Calculated properties

unmodified AlN (101̄0) surface, ordered monolayer of the sulfonic acid C6H6O3S (R-SO3H → RSO3* + H*, R = phenyl, H* on a surface anion), 4.32 molecules per nm², 2 per cell by optB88-vdW on rev-vdW-DF2 geometries (remark: not checked against measurements) → energy change per molecule on reaction of the gas with the uncoated surface (negative if energy is released) -4.90 eV
slab model of the orthorhombic Pca21 ZrO₂ (111) surface (free-standing, 6 cation layers), polar axis c, with 1 × (OH⁻ added on the positive face and H⁺ added on the negative face) per 46 Å² cell by r2SCAN+rVV10 (remark: not checked against measurements) → interlayer spacing between cation layers 1 and 2 (numbered from the positively polarized surface) 2.975 angstrom, interlayer spacing between cation layers 2 and 3 (numbered from the positively polarized surface) 2.958 angstrom, interlayer spacing between cation layers 3 and 4 (numbered from the positively polarized surface) 2.964 angstrom, interlayer spacing between cation layers 4 and 5 (numbered from the positively polarized surface) 2.969 angstrom, interlayer spacing between cation layers 5 and 6 (numbered from the positively polarized surface) 2.954 angstrom
amorphous Si₃N₄ slab bearing 4.3 NH₂ and 4.3 NH per square nanometer of surface, band of the symmetric N-H stretch of NH2 bonded to Si (the lower in wavenumber of 2 such; one mode per cell) at the reacting site after the step N-H* + SiMe3(NMe2) → N-SiMe3* + HNMe2, 1.2 nm² cell by r2SCAN+rVV10 (remark: not checked against measurements; one small patch, and a learned potential made the glass; the product may have lower forms) → out-of-plane IR intensity per cell 1.3 km/mol
wurtzite-phase Zn₀.₆₇Mg₀.₃₃O (0001) layer between two grounded N-terminated HfN (111) contacts, 8 cation planes thick, ordered alloy with zigzag chains of the rarer cation, rock-salt HfN strained to fit the film, abrupt single-domain model by LDA on r2SCAN+rVV10 geometries (remark: not checked against measurements; an electrode reconstructed; a band edge is near the Fermi level in r2SCAN+rVV10, so carriers may spill into the film) → Ez in the film (+z along the out-of-plane polarization) -3.3 MV/cm
aqueous conversion of [Sc(H2PO4)2(H2O)4]⁺ (octahedral, singlet, ligand bound by 2 phosphoryl O, protonated at phosphoryl O ×4) to [Sc(H2PO4)2(H2O)5]⁺ (capped trigonal prismatic, singlet, ligand bound by 2 phosphoryl O, protonated at phosphoryl O ×4), balanced by liquid water; ligand, in any protonation state: phosphate by LC-ωPBE-D3(BJ)/SMD//B3LYP-D4 with no outer waters (remark: not checked against measurements) → change in standard Gibbs free energy at 25 °C 14.8 kJ/mol
sixfold-coordinated site on the α-AlF₃ (011̄2) surface, reaction Al(NH2)* + 2 F* → Al vacancy + AlF2(NH2)(g) at a top Al atom (originally bonded to 6 F), 1.92 nm² cell by ωB97M-V//r2SCAN+rVV10 (remark: not checked against measurements) → etch product desorption energy 5.90 eV
bare C54-TiSi2(001), Si atom (bonded to H and 3 N) of intact adsorbed SiH(NMe2)3, coverage 0.64 per nm² by r2SCAN on r2SCAN+rVV10 geometries (remark: the thin slab distorts; the surface is metastable, as it has a lower form) → Bader atomic charge q(Si) in the electronic ground state 2.99 e
a free-standing (001) film of 6 cation layers cut from antipolar orthorhombic (Pbca) Hf0.5Zr0.5O2, indexed on a 10.0 × 5.2 × 5.1 Å cell, Hf and Zr in alternate planes, at -3% biaxial strain, bare by r2SCAN+rVV10 (remark: not checked against measurements; it may have no barrier to the lower form; only metastable) → γ_surf (mean of both faces, relative to the equally strained crystal) 2.12 J m-2, ΔE vs. unstrained bulk m-phase (P21/c) 664.9 meV per cation, ΔE above the lowest-energy configuration found for the same film 33 meV per cation, absolute electrostatic potential energy difference between the vacuum regions on either side of the slab 0.00 eV
interstitial H in amorphous In-W oxide (In:W = 14:1) by DFT-HSE06 (remark: a learned potential made the glass; the activation energy is too high, to judge by measurements on In-Ga-Zn oxides) → standard deviation over samples of the long-range migration barrier from the deepest site, charge +1 0.18 eV
S at the coincidence interface of Ru(0001) with TiN(001), one solute atom per 1.01 nm², matched at 16:11 surface cells, rotated by 4.3°, TiN strained by 3.1% and -0.2% by DFT-r2SCAN (remark: this method missed its lab check; an idealized interface, with no sites tried inside the TiN) → free-surface minus interface segregation energy per solute atom (Rice-Wang, negative = embrittling), with the solute on the TiN fracture surface -0.38 eV, change in Griffith work of interfacial separation due to the solute, per unit area, solute on the TiN free surface after cleavage -0.06 J m-2
amorphous mixed oxide of indium, gallium and zinc in the atomic proportions 1:3:6, Zn atom (bonded to 4 O at 1.96 to 2.07 Å) (the lower in coupling of 2 such), defect-free, quenched sample 8 by DFT-r2SCAN (remark: such values missed their lab check; a learned potential made the glass) → ⁶⁷Zn C_Q -15.1 MHz, quadrupolar asymmetry 0.80
first transition state in the aqueous cleavage of the Si-Si bond of Si(SiH3)2F-SiH3 (a cluster model of silicon) by water (helped by H3PO4), 3 further explicit waters, etchant at 1 mol/L, associative path; at this point: Si-O forms and 2 H transfers by ωB97M-V/SMD//B3LYP-D4 → Si(central)–Si(leaving) Wiberg index 0.95, IAO partial charge of the central Si 0.55 e, leaving Si atom charge (IAO) 0.37 e, Wiberg bond index (WBI) for the incipient Si–O bond 0.48
the reaction SiH3Cl* → SiH2Cl* + H* on Si-terminated CoSi2(111) precovered with 3.6 CO per nm², 1.12 nm² cell by r2SCAN+rVV10//rev-vdW-DF2 (remark: the same calculation in rev-vdW-DF2 missed its lab check on clean surfaces' barriers; DFT didn't follow the whole path; the clean surface's value is doubtful; it binds differently on the clean surface) → coverage-induced shift of the transition-state energy from its clean-surface value, both relative to the gas phase 0.46 eV
gas-phase dissociative ionization e⁻ + SiMe3(StBu) → SiMe3⁺ + StBu + 2 e⁻ by CCSD(T)//ωB97X-D3(BJ) (remark: not checked against measurements) → thermochemical onset at 0 K 10.13 eV
reaction SiH3N(CH3)2* → N(CH3)2* + SiH3* on Ni-terminated δ-Ni2Si(100) (axes b < a < c) precovered with 5.7 Cl per nm², 1.05 nm² cell by harmonic transition-state theory on rev-vdW-DF2 (remark: this method missed its lab check on clean surfaces' barriers; the layer rearranges into a higher form than its reference, and a lower one may exist; may be too fast, as any rise to the separated fragments isn't counted) → decadic logarithm of the reactive sticking coefficient at 300 °C in the absence of blocking by the layer 0.0
a single Mo adatom on Cu(111) with Cr in a quarter of its top layer by RPBE (remark: the same calculation in r2SCAN+rVV10 missed its lab check on metal adatoms; functionals disagree on its spin; the added element's arrangement is assumed) → Ead, free-atom reference (negative for exothermic adsorption) -3.301 eV
amorphous LaAlO3, reaction Al-O + CH3OH → Al-OCH3 + H-O of one molecule with one Al-O bond, at one 1.72 Å bond picked as typical, with the attacked Al bonded to 4 O, and the leaving O to 1 Al and 2 La at angles of 127° and 127° to the bond by PBE0-D3(BJ) on r2SCAN+rVV10 geometries (remark: the same calculation in r2SCAN+rVV10 missed its lab check on reaction energies; a learned potential made the glass; other bonds change too; the search is unsure in glasses with a metal; the molecule splits at another bond first; the attacked bond doesn't fully break) → overall reaction energy from the free gas molecule and guest-free glass to the product (negative if downhill) 2.02 eV
amorphous In-Ga oxide (In:Ga = 2:1), O atom (bonded to 3 In and 1 Ga; to 3 In without the defect; 3.81 Å from the defect) at an O vacancy (charge +2; the missing O was bonded to 3 In and 1 Ga; nearest metals In at 2.4 Å, Ga at 2.5 Å, In at 2.5 Å, In at 2.6 Å and Ga at 3.3 Å) by DFT-r2SCAN (remark: such values missed their lab check; a learned potential made the glass; includes a lasting rearrangement of the glass) → ¹⁷O QCC (C_Q) 3.79 MHz, quadrupolar asymmetry 0.77
adsorbate-free Mo(110), band of the C-H stretch of CH3 bonded to two Mo and Pt (the highest in wavenumber of 3 such; one mode per cell) at the reacting site after the step Pt(MeCp)Me3 → Pt(MeCp)Me2* + Me*, 1.1 nm² cell by DFT-PBEsol (remark: such values missed their lab check in r2SCAN+rVV10; other bonds also changed, which the equation doesn't show; the product may have lower forms) → wave number (harmonic) 2973 cm-1
near-interface Si_Ga in an a-SiO₂/a-InGaZnO₄ stack, 6.2 Å into the amorphous InGaZnO4 from interface 2, at a site bonded to 5 O by DFT-HSE06 (remark: one site in one model) → total spin magnetization in charge state +1 0.00 μB, length of the shortest bond formed by the Si atom, with O, charge state +1 1.676 angstrom, IAO charge on the silicon atom (q = +1) 1.70 e
Ta (space group Im3̄m), substitutional Y on the Ta site at the 1/2⟨111⟩ screw dislocation, Burgers vector 1/2⟨111⟩, line along ⟨111⟩, one defect per 8.5 Å of line by r2SCAN on PBEsol geometries (remark: this method missed its lab check) → defect–dislocation binding energy, positive for attraction 0.39 eV
GaN, zinc-for-gallium substitution next to a cadmium-for-gallium substitution (Zn_Ga–Cd_Ga), charge 0, spin 1, about C1 symmetry, nucleus: N with 2 Ga at 1.91 to 1.93 Å, 1 Zn at 2.02 Å and 1 Cd at 2.17 Å, with the most spin by DFT-HSE06 → a_iso(¹⁴N) 10.1 MHz, nitrogen-14 anisotropic hyperfine parameter (A∥ − a)/2 12.7 MHz, ¹⁴N NQCC 3.85 MHz, η_EFG 0.29, Voronoi spin population of the atom 0.577 electrons, local s-channel spin population (PAW-sphere projection) 0.015 electrons
Al₇BN₈ (space group Cm), chromium-for-aluminum substitution (Cr_Al), an ordered alloy, on the 4b site with 4 N neighbours at a mean 1.90 Å by DFT-r2SCAN → N_unpaired (q = +3) 0.0, N_unpaired (q = +2) 1, N_unpaired (q = +1) 2, N_unpaired (q = 0) 3, N_unpaired (q = -1) 4, m_loc(Cr), q = +2, PAW-sphere projection 1.00 μB
near-interface O vacancy in a-SiO₂/β-Ga₂O₃(2̄01), 2.9 Å into the β-Ga2O3 from interface 1, total charge +2, reaction: H in the O vacancy + H on a nearby anion → the vacancy + H2 by DFT-r2SCAN (remark: one path at one site in one model; only H's modes are counted; not checked against measurements) → zero-point energy correction to the forward activation energy, with hydrogen -0.128 eV, ZPE(TS) − ZPE(initial state), D isotope -0.091 eV, zero-point shift of the backward barrier, protium -0.027 eV, ZPE correction to the reverse activation energy (D) -0.019 eV, ΔZPE of reaction for H -0.101 eV, change in reaction energy due to zero-point energy, deuterated -0.072 eV
fluorinated bixbyite Y2O3(111), with 3.1 bridging F per nm², after adsorbing 2.1 HF per nm², 1.94 nm² cell by r2SCAN+rVV10 (remark: from a provisional projection) → average O-Y back-bond ICOHP before surface modification (bonds that stay intact, surface O that receives 1 added H) -4.43 eV, final-state average ICOHP of the unbroken back bonds to Y of surface O atoms having 1 added H neighbours -2.43 eV
CaF₂(111) facet, reaction Ca(Me2amd)2* → Ca vacancy + Ca(Me2amd)2(g) (Me2amd = N,N'-dimethylacetamidinate) at a top Ca atom (originally bonded to 7 F), 1.52 nm² cell by RPBE//r2SCAN+rVV10 (remark: not checked against measurements; a state may be metastable) → etch product desorption energy 1.54 eV
gas-phase reaction Cu(acac)2 + O → Cu(CH₃C(O)CHC(CH₂)O)(acac) + OH, acac: acetylacetonate by ωB97X-D3(BJ) → ΔS‡(298 K, 1 bar), quartet surface, from separated reactants -110.7 J/(mol K), change in zero-point energy from the separated reactants to the quartet-path transition state -15.8 kJ/mol
second transition state for Y–O bond cleavage by aqueous F⁻ in the Y₂O₃ cluster model Y(OH)F(H₂O)-OY(OH)₂(H₂O), 3 further explicit waters, etchant at 1 mol/L, a path on which the metal first binds the new group; at this point: Y-O breaks and H transfer by B3LYP-D4/C-PCM → length of the Y–O bond to the leaving group 2.627 angstrom, magnitude of the imaginary wavenumber 718 cm-1
adsorbed SiH₄ on the Si-terminated (110) surface of Mo₃Si at a preadsorbed Si coverage of 17.7 atoms nm⁻², 1.35 nm² cell by rev-vdW-DF2 (remark: the search may have missed a lower arrangement of the layer) → Bader net charge Q_ads -0.03 e, change in surface work function after adsorption -0.04 eV, highest unscaled harmonic adsorbate frequency ω_max 2169 cm-1
reaction NH₃* + F* → NH₂* + HF* on the Rh(100) surface by r2SCAN+rVV10//rev-vdW-DF2 (remark: the same calculation in rev-vdW-DF2 missed its lab check; a lower minimum lies just before the saddle) → E_act vs. separately adsorbed reactants 0.69 eV
gaseous ZrCp(OH)2, name: (cyclopentadienyl)dihydroxozirconium by G0W0@ωB97X-D3(BJ)//ωB97X-D3(BJ) (remark: not checked against measurements) → ionization energy of occupied level 13, counted from the highest, degenerate levels grouped 18.1 eV, ionization energy of occupied level 14, counted from the highest, degenerate levels grouped 22.6 eV, ionization energy of occupied level 15, counted from the highest, degenerate levels grouped 26.9 eV, ionization energy of occupied level 16, counted from the highest, degenerate levels grouped 29.2 eV, ionization energy of occupied level 17, counted from the highest, degenerate levels grouped 35.2 eV, ionization energy of occupied level 18, counted from the highest, degenerate levels grouped 36.3 eV
uncovered, distorted (100) face of TaN in its cubic phase, O atom (in OS; bonded to S, and to Ta of the surface) of reacted SOCl2 (split into OS (on Ta) and 2 × Cl (on Ta)), coverage 0.65 per nm² by RPBE ΔSCF on r2SCAN+rVV10 geometries (remark: its lab check passed, but had no case like this; the thin slab distorts; the surface is metastable, as it has a lower form; the slab is probably too thin, so it may be 0.4 eV off; other products may be lower) → BE(O 1s) relative to the Fermi edge with single-line experimental calibration 530.76 eV